Computed values

When orthorhombic Pb2B5O9I [No. 34] is calculated with r2SCAN, the hole mass along the b-axis is 0.60 m0, the hole effective mass along the c axis is 9.7 m0 and the a-axis hole effective mass is 14 m0.